Simulation summary

crystal & symmetry & system & theory & result \\
\hline
TiVO4 & I-4m2 & -1.2% biaxial strain in the (110) plane & PBEsol & near-Fermi-level density of states (DOS, window half-width ≈ 0.2 eV) 0.504 states/eV per atom; DOS spin polarization near E_F 87.49 %; largest single-site spin moment (m_max) 0.698 Bohr magnetons; E_strain 2.028 meV per atom; mean biaxial stress (tension positive) -2.525 GPa \\
CuPt-type Ga2AsSb & - & under an applied pressure of 6 GPa & MS2 & near-Fermi-level density of states (DOS, window half-width ≈ 0.2 eV) 0.009 states/eV per atom \\
HfTi2ZrSi4 & No. 47 & using the HfTi2VSi4 cell parameters & r2SCAN & average distance from each atom to its closest neighbor 2.597 Å; average nearest-neighbor distance at the 12-coordinate Zr site 2.777 Å \\
Zn6Se5Te & P3m1 & - & HSE06 & calculated bandgap energy 1.37 eV \\
La2WO6 & No. 19 & - & r2SCAN & lattice constant a 5.475 Å; lattice constant b 9.424 Å; unit-cell edge length c 10.38 Å; ρ 6.920 g/cm^3; average distance from each atom to its closest neighbor 2.031 Å; smallest first-neighbour distance of lanthanum 2.356 Å \\
MgCdS2 & No. 166 & -0.8% [11-20] uniaxial strain & PBE & E_strain 0.460 meV per atom; uniaxial stress (+ tensile, − compressive) -0.857 GPa \\
CrAlO2Cl2 & Pmm2 & -1.5% uniaxial strain along [010] & PBE & net magnetization 0.50 μB/atom \\
Ga2AlInSe6 & Cm & - & PBE & formation energy -0.55 eV per atom \\